Th2TiN4 (space group Cmce) by DFT (r2SCAN) -> mean Bader basin volume (Th) 18.4 Å³, mean Bader basin volume (Ti) 7.0 Å³, mean Bader basin volume (N) 13.4 Å³
monoclinic Ac5O4(SeO3)2Cl3 (space group C2/m, #12) by DFT (r2SCAN) -> mean Bader basin volume (Ac) 22.3 Å³, mean Bader basin volume (Se) 15.3 Å³, mean Bader basin volume (Cl) 31.9 Å³, mean Bader basin volume (O) 14.7 Å³
trigonal Tl3Zn2PdF9 (space group P-3m1, #164) by DFT (r2SCAN) -> mean Bader basin volume (Tl) 24.8 Å³, mean Bader basin volume (Zn) 8.4 Å³, mean Bader basin volume (Pd) 14.0 Å³, mean Bader basin volume (F) 12.7 Å³
orthorhombic SrCa3GeSi3 (space group Pmm2, #25) by DFT (r2SCAN) -> mean Bader basin volume (Sr) 20.5 Å³, mean Bader basin volume (Ca) 15.4 Å³, mean Bader basin volume (Ge) 33.3 Å³, mean Bader basin volume (Si) 33.3 Å³
tetragonal RbPdVS4 (space group I4/mcm, #140) by r2SCAN+rVV10 -> mean Bader basin volume (Rb) 27.2 Å³, mean Bader basin volume (Pd) 22.6 Å³, mean Bader basin volume (V) 9.5 Å³, mean Bader basin volume (S) 31.2 Å³
orthorhombic Sc4GaSbO (space group Cmcm, #63) by DFT (r2SCAN) -> mean Bader basin volume (Sc) 12.4 Å³, mean Bader basin volume (Ga) 34.8 Å³, mean Bader basin volume (Sb) 38.5 Å³, mean Bader basin volume (O) 12.1 Å³
orthorhombic V12RuSi3 (space group Pmmm, #47) by DFT (r2SCAN) -> mean Bader basin volume (V) 11.1 Å³, mean Bader basin volume (Ru) 20.0 Å³, mean Bader basin volume (Si) 17.7 Å³
ThNiSn (space group F-43m) by DFT (r2SCAN) -> mean Bader basin volume (Th) 23.9 Å³, mean Bader basin volume (Ni) 18.1 Å³, mean Bader basin volume (Sn) 28.7 Å³
monoclinic LiGd2RuO6 (space group P21/c, #14) by DFT (r2SCAN) -> mean Bader basin volume (Li) 2.9 Å³, mean Bader basin volume (Gd) 13.9 Å³, mean Bader basin volume (Ru) 9.5 Å³, mean Bader basin volume (O) 12.5 Å³
orthorhombic Y6Ru2Cu (space group Immm, #71) by DFT (r2SCAN) -> mean Bader basin volume (Y) 21.0 Å³, mean Bader basin volume (Ru) 32.4 Å³, mean Bader basin volume (Cu) 34.1 Å³
monoclinic Ce2ICl5 (space group Pm, #6) by r2SCAN+U -> mean Bader basin volume (Ce) 19.6 Å³, mean Bader basin volume (I) 42.1 Å³, mean Bader basin volume (Cl) 27.9 Å³
tetragonal LuNiOsSi2 (space group I-4m2, #119) by DFT (r2SCAN) -> mean Bader basin volume (Lu) 13.9 Å³, mean Bader basin volume (Ni) 13.0 Å³, mean Bader basin volume (Os) 22.7 Å³, mean Bader basin volume (Si) 13.3 Å³